{"compound": "MoSSe", "space_group": "P3m1, No. 156", "system": "neutral point defect V_Mo (site 1 of 4), periodic cell with 36 atoms", "method": "PBE+D3(BJ)", "calculated HOMO-LUMO gap [eV]": 0.000}